Simulation summary

formula & symmetry & method & remark & alloy formation enthalpy from the P-6m2 parent compounds Cu$_6$GaSn and Ag$_6$GaSn [meV atom⁻¹] \\
\hline
Cu2Ag4GaSn & Amm2 & DFT (PBEsol) & doubtful: the cell and its end members may not have kept one structure & 54.59 \\